crystal	case	method	theoretical energy band gap [eV]
Ti2MoAl intermetallic	(110)-oriented film, about 14 Å thick, with Ta for the outermost Ti	LDA+SOC	0.00